DFT results

HNEtMe adsorbed on bare monoclinic ZrO2(-111) (coverage 0.75 per nm², intact) was studied in r2SCAN+rVV10, where its shortest N-Zr bond length between adsorbate and surface equals 2.44 Å and its maximum change in C–N bond length upon adsorption equals 0.028 Å.